At the DFT-r2SCAN level, lithium replacing gallium (LiGa) in ordered Ga0.25Al0.75P (P-43m, cubic) (chemically ordered alloy) shows a Bader charge of the Li atom (defect charge +4) of 0.86 e and a Bader charge of the Li atom (defect charge -2) of 0.85 e. At the r2SCAN on HSE06 geometries level, the beryllium-beryllium pair (BeB–BeB) in hexagonal BN (at the measured lattice, charge -1, spin 1/2, about C2 symmetry, nucleus: B with 3 N at 1.42 to 1.45 Å, 3.13 Å from the atom with the most spin) (remark: in a test radical the isotropic part was over 25% off the all-electron value) shows an isotropic ¹¹B hyperfine coupling a of -0.89 MHz and an axial ¹¹B hyperfine coupling b (A∥ = a + 2b) of -0.54 MHz. At the B3LYP-D4/C-PCM level, the intermediate in the aqueous cleavage of the Si-N bond of Si(OSiH3)3-NHSiH3 (a cluster model of silicon oxynitride) by H3PO4 with H3O⁺ (3 further explicit waters, etchant at 1 mol/L, its parts already together, associative path; at this point: adduct) shows a Si-N distance (bond to the leaving group) of 2.005 Å. According to a mean-field microkinetic model on rev-vdW-DF2 (worse than guessing on published processes), the IrCp(cod)/N2H4 thermal ALD process for Ir on Ir(111) (doses: 10 Pa for 2 s then 100 Pa for 10 s, with 5 s purges, cod: 1,5-cyclooctadiene) (remark: this model missed its lab check; the model has no sink for the precursor's carbon, so any that stays limits growth; self-limited growth, with solid C favoured; the cycles swing, perhaps falsely, and their mean is taken) has a net Ir growth per cycle (400 °C) of 0.18 atoms/nm². At the PBEsol on r2SCAN geometries level, an interstitial Rh atom in hydrogenated amorphous silicon containing 10 at.% hydrogen (defect charge +1, E_F at mid-gap, mean over cells (lowest-energy site in each)) (remark: not checked against measurements; a learned potential made the glass; the glass settled further in some cells) shows a solution energy (against bulk Rh) of -1.45 eV and a solution energy (against a free Rh atom) of -8.13 eV. At the B3LYP-D4/C-PCM level, the second transition state in the aqueous cleavage of the Al-N bond of Al(NH2)2(NH3)-NHAl(NH2)2(NH3) (a cluster model of AlN) by H3PO4 (3 further explicit waters, etchant at 1 mol/L, a path on which the metal first binds the new group; at this point: Al-N breaks) shows a Al-N distance (bond to the leaving group) of 3.082 Å and a magnitude of the imaginary frequency of 100 cm-1. According to r2SCAN-D4/SMD//B3LYP-D4, Si-Si bond oxidation by H2O2 in water (silicon cluster model Si(SiH3)(OH)2-SiH3) (with 6 extra water molecules treated explicitly, 1 mol L⁻¹ etchant, oxidation via a multistep mechanism) (remark: this method missed its lab check) has a Gibbs energy of the reactant complex relative to the separated reactants (25 °C) of 8.3 kJ/mol, a Gibbs energy of the intermediate relative to the separated reactants (adduct, 25 °C) of 52.2 kJ/mol, a Gibbs energy of the second transition state relative to the separated reactants (Si-O forms, Si-Si breaks, O-O breaks and H transfer, 25 °C) of 36.6 kJ/mol and a Gibbs energy of the product complex relative to the separated reactants (25 °C) of -529.2 kJ/mol. At the r2SCAN+rVV10 level, a neutral Pb atom on Si's site in Si(111) surface covered with adsorbed hydrogen (surface cell area 1.15 nm²) shows a mean length of the Pb atom's bonds to the host (in the top atomic layer) of 2.58 Å, a mean length of the Pb atom's bonds to the host (in the second atomic layer) of 2.58 Å, a mean length of the Pb atom's bonds to the host (in the third atomic layer) of 2.59 Å, a mean length of the Pb atom's bonds to the host (in the fourth atomic layer) of 2.57 Å and a mean length of the Pb atom's bonds to the host (in the eighth atomic layer) of 2.56 Å. At the PBEsol ΔSCF on r2SCAN+rVV10 geometries level, a surface Ti atom (bonded to 8 Si, and to F of the adsorbate; level with the adsorbate-free surface's top heavy atom) beside intact adsorbed CH3F on clean (001) face of TiSi2 in the C54 structure (surface concentration Γ = 0.64 nm⁻²) (remark: its lab check passed, but had no case like this; the thin slab distorts; the surface is metastable, as it has a lower form) shows a core-level Ti 2p3/2 binding-energy shift (relative to the substrate's own line) of 0.59 eV. According to CCSD(T)//ωB97X-D3(BJ), the gas-phase abstraction Ta(CH3)3Cl2 + SiCl3 → Ta(CH3)3Cl + SiCl4 (remark: the same calculation in ωB97M-V missed its lab check on transition metals' reaction enthalpies; strong spin-orbit coupling is left out) has a reaction enthalpy at 298 K of -29.3 kJ/mol. At the HSE06-D3(BJ)//r2SCAN+rVV10 level, the etch step (*N)3SiF + H(g) → (*N)2SiHF + *N• (H• breaking the Si-N back bond, from the Si side) on Si3N4 (amorphous, surface F: 4.3 nm⁻², surface NH: 4.3 nm⁻²) (site Si initially bonded to F (1.58 Å), N (1.73 Å), N (1.77 Å) and N (1.80 Å), breaking the 1.80 Å bond, 1.16 nm² cell) (remark: this method missed its lab check on barriers; a lower path may exist; its edge-sharing tetrahedra may be unusually reactive; one patch of a glass that a learned potential made; one site of one small amorphous model; semilocal DFT tends to lower or remove radicals' barriers; the surface is metastable, as it has a lower form) shows an activation barrier (from the adsorbed state) of 0.48 eV, a transition-state energy (relative to the separated reactants) of 0.51 eV, a reverse barrier of 0.91 eV and an overall barrier (largest rise from any state to a later one) of 0.51 eV. According to PBE0-D3(BJ) on r2SCAN+rVV10 geometries, the reaction As-As + HCl → As-Cl + H-As of one molecule with one As-As bond in As2Se3 glass (representative 2.52 Å As–As bond, attacked As with 2 Se + 1 As neighbours, leaving As with 2 Se + 1 As at 93° and 106° to the bond) (remark: not checked against measurements; a learned potential made the glass) has an energy of the molecule beside the bond before it reacts (relative to the free gas and the empty glass) of -0.38 eV. According to r2SCAN+rVV10//rev-vdW-DF2, the reaction CuO(iPr-amd)* → CuO* + iPr-amd* on Cu(111) (iPr-amd: N,N'-diisopropylacetamidinate) (remark: this method puts whole depositions too far uphill) has a reaction energy (each species adsorbed separately) of 0.83 eV. According to r2SCAN with a full core hole, an O atom (of a hydroxyl; neighbours Ga at 1.89 Å (which has 4 O), Zn at 1.96 Å (4 O); H at 0.988 Å; 0.99 Å from the defect) at interstitial H (charge +1; as a hydroxyl; nearest metals Ga at 2.3 Å, Zn at 2.6 Å, Ga at 2.7 Å, Zn at 2.9 Å and Zn at 3.1 Å) in amorphous Ga-Zn oxide (Ga:Zn = 1:5) (1 eV broadening, energy scale calibrated to ZnO's measured peak) (remark: not checked against measurements; a learned potential made the glass) has a peak cross-section of the O K-edge absorption (the only peak) of 1.70 Mb. At the DFT-r2SCAN level, an H atom (neighbours Ga at 1.64 Å (which has 3 O), In at 2.06 Å (5 O); nearest O at 2.52 and 2.70 Å) at an O vacancy with one H 2.8 Å away (charge 0; as H on metal; the missing O was bonded to 2 In, 1 Ga and 1 Zn; the metals nearest to the vacant site are In at 1.2 Å, Zn at 1.9 Å, Ga at 2.5 Å, In at 3.2 Å and Zn at 3.4 Å) in amorphous multicomponent oxide with In, Ga and Zn cations in a mole ratio of 1:3:6 (remark: a learned potential made the glass; it may ionize in a larger cell; this form is never the stable one in HSE06) shows a net s spin on the atom (in its PAW sphere) of 0.006 electrons. According to rev-vdW-DF2, an ordered monolayer of the carboxylic acid C13H23F3O2 (R-COOH → RCOO* + H*, R = 12,12,12-trifluorododecyl, H* on a surface anion) on adsorbate-free anatase TiO2(101) (remark: not checked against measurements; a small difference, which magnifies errors) has a reaction energy per added molecule (on going from 2.58 to 3.45 per nm², negative if favourable) of -2.3 eV. According to DFT-r2SCAN, an O atom (bonded to 1 In and 2 Ga; 3.78 Å from the defect) at an O vacancy holding one H (charge +1; as H on metal; the missing O was bonded to 2 In and 2 Ga; nearest metals Ga at 1.9 Å, Ga at 2.4 Å, In at 2.4 Å, In at 2.8 Å and In at 3.4 Å) in amorphous multicomponent oxide with In, Ga and Zn cations in a mole ratio of 2:3:1 (remark: such values missed their lab check; a learned potential made the glass) has a quadrupole coupling C_Q of ¹⁷O of 5.70 MHz and a field-gradient asymmetry η of 0.61. At the DFT-r2SCAN level, GaN (P63mc) with Al on 1.39% of the Ga sites (6.1×10²⁰ cm⁻³) (periodic array of neutral dopants, at the undoped r2SCAN lattice, no spin-orbit coupling) (remark: not checked against measurements) shows a dopant scattering potential for electrons (rms matrix element times cell volume, between states 0.40 Å⁻¹ apart and 0.65 eV from the band edge) of 23 eV Å³. At the r2SCAN with HSE06 band edges + a hydrogenic model with r2SCAN's band mass level, interstitial Ag in wurtzite InN (P63mc) (with chemical potentials relative to the elements of -0.19 eV for Ag) (remark: an unsure finite-size correction; a lower state may be missing; not checked against measurements) shows a formation energy with Fermi level at valence band top (charge 0) of 3.25 eV. At the rev-vdW-DF2 level, the reaction Co(tmeda)Cl2* → Co(CH3N(CH2)CH2CH2N(CH3)CH3)Cl2* + H* on Co/Si-terminated CoSi(100) precovered with 6.4 Cl per nm² (1.56 nm² cell, tmeda: tetramethylethylenediamine) (remark: the barrier may be too low, as DFT didn't follow the whole path) shows a C-H distance in the transition state (breaking bond) of 1.66 Å, a magnitude of the transition state's imaginary frequency (rigid slab) of 615 cm-1, a net Bader charge on the adsorbate in the transition state of -0.05 e and a zero-point correction to the forward barrier of -0.18 eV. According to DFT-HSE06, an O atom (bonded to 3 Al at 1.76 to 1.84 Å; 4.5 Å from the defect's centre; 2.4 Å into the amorphous Al2O3 from the interface) at an O vacancy (charge +2; 4.3 Å into the amorphous Al2O3 from the interface) in a stack of Al2O3/Si(001) stack (remark: one small model of the interface; includes a wider rearrangement of the stack; an unsure alignment) has an intrinsic-atomic-orbital (IAO) charge of O (ground state) of -0.91 e. According to PBEsol on r2SCAN geometries, scandium diffusing by the vacancy mechanism in NbSi2 (P6_222, hexagonal) (on the Nb sublattice, in a pair with one Nb vacancy) (remark: the same calculation in r2SCAN missed its lab check; an upper bound) has an activation energy of diffusion at a fixed vacancy concentration of 4.91 eV. At the HSE06 on r2SCAN geometries level, a Ga atom (bonded to 5 O; to 4 O without the defect; 3.60 Å from the defect) at an O vacancy holding one H (charge -1; as H on metal; the missing O was bonded to 3 In and 1 Ga; nearest metals Ga at 1.5 Å, In at 2.4 Å, In at 2.4 Å, In at 2.5 Å and Ga at 3.6 Å) in indium gallium oxide (amorphous, 1 In per 1 Ga) (remark: such values missed their lab check; a learned potential made the glass; it may ionize in a larger cell; metals trap two of the electrons, and in HSE06 such forms are almost never as stable as charge +1) shows a quadrupole coupling C_Q of ⁷¹Ga of 11.8 MHz. According to r2SCAN with HSE06 band edges, tungsten replacing magnesium (WMg) in ordered Mg0.25Zn0.75Se (P-43m, cubic) (chemically ordered alloy) (remark: a charge may not be stable) has a highest stable charge of 3 e. At the r2SCAN+rVV10 level, polar o-Hf0.75Zr0.25O2 with 12.5% of the cations replaced by Gd and 3.12% of the O sites left vacant as compensation (0 GPa, one Hf21Zr7Gd4O62 quasirandom supercell, lowest of the unconstrained ferroelectric switching paths found, 32 formula units) (remark: 4f levels left out) shows a volume per cation site (at the transition state) of 34.20 Å³ and a theoretical band gap (at the transition state) of 4.4 eV. At the r2SCAN+rVV10 on rescaled r2SCAN geometries level, Cl trapped at a vacancy of W in W2C (P-31m) (remark: not checked against measurements) shows a log10 of the vacancies per host atom needed to trap half of the Cl (100 °C) of -53.4, a log10 of the vacancies per host atom needed to trap half of the Cl (400 °C) of -29.9 and a log10 of the vacancies per host atom needed to trap half of the Cl (800 °C) of -19.0. At the ωB97X-D3(BJ) level, gaseous WOCl4(py)⁻ (doublet, anion of: tetrachlorooxo(pyridine)tungsten) shows a Hirshfeld spin population on each Cl atom of 0.05 and a Hirshfeld spin population on the pyridine ligand of 0.01. According to ωB97X-D3(BJ), the bimolecular gas-phase exchange WO2(C2H5)Cl + Zn(C2H5)2 → WO2(C2H5)2 + Zn(C2H5)Cl has a W-Cl distance (reacting bond in the first reactant) of 2.27 Å, a W-Cl Mayer bond order (reacting bond in the first reactant) of 1.07, a Hirshfeld charge on the W in the first reactant of 0.78 e, a Zn-C distance (reacting bond in the second reactant) of 1.96 Å, a Zn-C Mayer bond order (reacting bond in the second reactant) of 0.97 and a Hirshfeld charge on the Zn in the second reactant of 0.48 e. At the ωB97M-V//ωB97X-D3(BJ) level, the gas-phase reaction Ru(acac)2(CO)2 + C6H5OH → Ru(OC6H5)(acac)(CO)2 + Hacac (second reactant: a molecular model of a phenolic hydroxyl; surface modeled: an oxidised carbon mask, or a resist; Hacac: acetylacetone (enol), acac: acetylacetonate) shows a Eckart tunneling factor at the highest transition state (100 °C) of 1, a Eckart tunneling factor at the highest transition state (200 °C) of 1, a Eckart tunneling factor at the highest transition state (300 °C) of 1 and a Eckart tunneling factor at the highest transition state (400 °C) of 1. According to r2SCAN+rVV10, t-ZrO2:Sr (P42/nmc) with 6.25% Sr on the cation sublattice and 3.12% charge-compensating V_O on the O sublattice (in-plane cell vectors of the polar phase's (001) plane scaled by -2% biaxial strain, own orientation of lowest energy, one special quasi-random Zr30Sr2O62 cell) (remark: this method missed its lab check) has an energy relative to the polar Pca21 film of -14.8 meV per formula unit. According to HISS, tin on the zinc site near the interface of a-Al2O3 on a-InGaZn4O7 (at a depth of 0.3 Å in amorphous Al2O3 from interface 2, 3-fold coordinated by O) (remark: one site in one model; the same calculation in HSE06 missed its lab check) has an effective correlation energy U (charge +1) of -0.50 eV. At the HSE06 on r2SCAN geometries level, Si (Fd-3m) substitutionally doped with 1.5×10²¹ cm⁻³ O (3.12 at.%) (periodic neutral dopants on C_2v sites, pristine r2SCAN cell, no SOC) (remark: not checked against measurements; the host is distorted throughout the cell) shows a shift of the valence band edge on doping (aligned at the host's cores) of -0.131 eV, a spectral weight kept by the valence band edge of 72 %, a share of the valence band edge on O of 1.8 %, a shift of the conduction band edge on doping (aligned at the host's cores) of 0.042 eV, a spectral weight kept by the conduction band edge of 90 % and a share of the conduction band edge on O of 1.6 %.